At the PBEsol on HSE06 geometries level, Cd on Al's site in wurtzite AlN (P63mc) (charge +1, spin 1, about C1 symmetry, nucleus: Al with 4 N at 1.88 to 1.90 Å, 1.9 Å from the atom with the most spin, mean of 2 alike) (remark: the isotropic part lacks core polarization) shows an isotropic ²⁷Al HFCC of -6.58 MHz and a ²⁷Al anisotropic hyperfine constant b (A∥ = a + 2b) of 0.41 MHz.

At the DD-PBE0 on HSE06 geometries level, La_{Al}-Ga_{Al} in α-Al2O3 (R-3c, rhombohedral) (charge +2, spin 1, about C1 symmetry, nucleus: Al with 6 O at 1.78 to 2.24 Å, 6.63 Å from the atom with the most spin) (remark: the isotropic part lacks core polarization) shows an isotropic ²⁷Al HFCC of -11.1 MHz and a ²⁷Al anisotropic hyperfine constant b (A∥ = a + 2b) of -0.18 MHz.